Within r²SCAN, fcc Rh Σ9 (114)[1-10] symmetrical tilt grain boundary with Ni impurity (solute on the Rh site 1.7 Å away from the interface plane, boundary area of 1.23 nm² per solute atom) (remark: this method missed its lab check) is found to have a segregation energy from a substitutional site in bulk Rh (negative if bound) of -0.19 eV.
An O atom (neighbours Zn at 2.00 Å (which has 4 O), Zn at 2.02 Å (4 O), Zn at 2.07 Å (4 O), In at 2.12 Å (4 O); 2.32 Å from the defect) at an O vacancy (charge +2; the missing O was bonded to 2 In and 1 Zn; nearest metals Zn at 2.1 Å, In at 2.4 Å, In at 2.8 Å, Zn at 3.1 Å and Zn at 3.1 Å) in amorphous In-Ga-Zn oxide (In:Ga:Zn = 2:1:3) was studied in r2SCAN ΔSCF (remark: not checked against measurements; a learned potential made the glass; includes a lasting rearrangement of the glass; without the cell's charged background, about 0.2 eV higher per unit of positive charge), where its core-level O 1s binding-energy shift (relative to its element's mean in the defect-free film) equals 0.55 eV.
Zn replacing Ga neighboring In replacing Ga in GaN (charge 0, spin 1/2, about Cs symmetry, nucleus: N with 2 Ga at 1.91 Å, 1 Zn at 1.98 Å and 1 In at 2.12 Å, 3.16 Å from the atom with the most spin) was studied in HSE, where its principal ¹⁴N hyperfine value (smallest in size) equals 0.48 MHz, its principal ¹⁴N hyperfine value (middle in size) equals 0.59 MHz, its principal ¹⁴N hyperfine value (largest in size) equals 23.8 MHz and its core-polarization part of the isotropic ¹⁴N hyperfine coupling equals -7.90 MHz.
polar orthorhombic (Pca21) Hf$_{0.5}$Zr$_{0.5}$O$_2$ with Er on 6.25% of the cation sites and compensating vacancies on 1.56% of the O sites (lattice-matched to the polar phase's (111) plane under +2% biaxial strain, own minimum-energy orientation, cation disorder from a single Hf$_{15}$Zr$_{15}$Er$_2$O$_{63}$ SQS) was studied in r2SCAN+rVV10, where its effective coordination number of O equals 3.3 and its mean bond length of O equals 2.150 Å.
The recoil ejection of H3O from the surface of initially clean m-HfO$_2$(-111) carrying 10.7 added HBr per nm² (centre-of-mass kick of H$_3$O away from the surface along its normal, not covalently bonded, O lying 1.57 Å below the highest atom, 1.31 nm² cell, 0 K) was studied in r2SCAN+rVV10 on r2SCAN geometries (remark: not checked against measurements; it's an ion on the surface but leaves neutral, so this includes moving an electron), where its frozen-atom removal energy (to take neutral H3O far away with every atom frozen) equals 5.62 eV.
One impact of a neutral 50 eV Ar atom on bare alpha-quartz SiO$_2$(0001) capped by Si–O–Si bridges (normal impact, in-plane distance from the aim point 1.66 Å for outermost-layer O and 1.59 Å for O at depth 0.2 Å, sample at 0 K, depths referenced to the topmost host atom, negative outward) was studied in r2SCAN molecular dynamics (remark: the total energy wasn't well conserved; one trajectory, not a mean), where its kinetic energy of the projectile (at 28.4 fs) equals 34.13 eV, its kinetic energy of the projectile (at 33.5 fs) equals 34.40 eV, its kinetic energy of the projectile (at 44.2 fs) equals 20.38 eV, its kinetic energy of the projectile (at 51.6 fs) equals 10.40 eV, its kinetic energy of the projectile (at 177.1 fs) equals 0.04 eV and its kinetic energy of the projectile (at 382.2 fs) equals 0.12 eV.
Within HSE06 at r2SCAN's lattice, a C vacancy neighboring antisite Si on the C sublattice in 4H-SiC (4H polytype, charge +1, C1 symmetry, local vibrational mode: the 2nd highest of 2, in a phonon gap) (remark: its lab check passed, but had no case like this) is found to have a harmonic wavenumber of 649 cm-1.
an O$_2$ molecule at an interstitial site in amorphous InGaZnO with an In:Ga:Zn ratio of 2:1:2 (void-adjacent site where it sits as triplet O$_2$ in charge state 0, neither O bonded to a metal) was studied in HSE06 (relaxed in HSE06) (remark: a learned potential made the glass; not checked against measurements, and a related check on crystals missed; one site in one model), where its transition level below conduction band (-1/-2) equals 1.07 eV.
Within rev-vdW-DF2, splitting of NH$_2$NH* into co-products NH$_2$* and NH* on the (111) face of platinum is found to have a N-N distance in the transition state (breaking bond) of 2.36 Å, a magnitude of the transition state's imaginary frequency (rigid slab) of 281 cm-1, a net Bader charge on the adsorbate in the transition state of -0.42 e and a zero-point correction to the forward barrier of -0.17 eV.
Within r2SCAN+rVV10, a ferroelectric o-phase (Pca21) Hf$_{0.5}$Zr$_{0.5}$O$_2$ (001) layer between two grounded W (110) contacts (8 cation planes thick, ordered alloy, bcc W strained to fit the film, abrupt single-domain model, polarization counted from cubic fluorite, with Mg in place of all the outermost cations and 1 O removed for each outermost cation at its top interface, polarized away from the top interface, planes counted from the interface that the polarization points away from) (remark: not checked against measurements; the film became distorted at an interface) is found to have a mean cation Bader charge in cation plane 7 of 2.67 e and a mean cation Bader charge in cation plane 8 of 2.32 e.
Within r²SCAN, an O atom (bonded to 1 In and 2 Ga; 2.26 Å from the defect) at an O vacancy with one H 3.1 Å away (charge -1; as H on metal; the missing O was bonded to 3 Ga; the metals nearest to the vacant site are Ga at 1.6 Å, Ga at 2.3 Å, Ga at 2.6 Å, Ga at 3.0 Å and Zn at 3.2 Å) in amorphous InGaZnO_x (In/Ga/Zn molar ratio 1/4/1) (remark: such values missed their lab check; a learned potential made the glass; it may ionize in a larger cell; metals trap two of the electrons, and in HSE06 such forms are almost never as stable as charge +1; includes a lasting rearrangement of the glass) is found to have a quadrupole coupling C_Q of ¹⁷O of 5.06 MHz and a field-gradient asymmetry η of 0.53.
Within r2SCAN on r2SCAN+rVV10 geometries, a Si atom (in C4H13N2Si; bonded to H and 2 N, and to Ti of the surface) of the adsorbed product of the step SiH(NMe2)3 → SiH(NMe2)2* + NMe2* on bare, unpassivated (100) TiN (surface concentration Γ = 0.86 nm⁻²) (remark: the program warned about the relaxation's electronic state; the product may have lower forms) is found to have a Bader charge of Si (ground state) of 1.73 e.
Within GGA-PBEsol, Ta on Zr's site in rock-salt ZrN in Fm-3m (remark: not checked against measurements) is found to have a change in formation energy at a hydrostatic volume change of -1.5% of -81 meV, a change in formation energy at a hydrostatic volume change of +1.5% of 79 meV, a change in formation energy at -2% biaxial strain in the (001) plane of -182 meV, a change in formation energy at +2% biaxial strain in the (001) plane of 164 meV, a change in formation energy at -1% strain under uniaxial stress along [100] of -37 meV and a change in formation energy at +1% strain under uniaxial stress along [100] of 35 meV.
Within PBEsol on rescaled r2SCAN geometries, N migration by the interstitial mechanism in NbC in Fm-3m (remark: not checked against measurements; the barrier differs much at the rougher settings that chose the path) is found to have a migration barrier for diffusion in three dimensions (without zero-point energy) of 1.07 eV and a migration barrier for diffusion in three dimensions (with zero-point energy from r2SCAN) of 1.07 eV.
an antiparallel bilayer of WGe2N4 in AbBcBbA AcCbCcA stacking (site order: bottom to top, uppercase = anion) was studied in HSE06-D3(BJ) on r2SCAN+rVV10 geometries (remark: not checked against measurements; sensitive to the layer spacing, which this method didn't relax), where its energy relative to AbBcBbA BaAcAaB stacking equals 133.29 meV per unit cell.
the reaction SiH(CH3)3* → Si(CH3)3* + H* on Mo(110) precovered with 5.3 Br per nm² (1.12 nm² cell) was studied in optB88-vdW//rev-vdW-DF2 (remark: the same calculation in rev-vdW-DF2 missed its lab check on clean surfaces' barriers; the layer rearranges into a higher form than its reference, and a lower one may exist), where its activation barrier from the adsorbed reactant equals 0.26 eV.